formula & space group & method & frequency of the lowest Γ-point optical mode (negative values denote imaginary frequencies) [cm⁻¹] \\
\hline
MgSiPAs & No. 24 & DFT-r2SCAN & 103.7 \\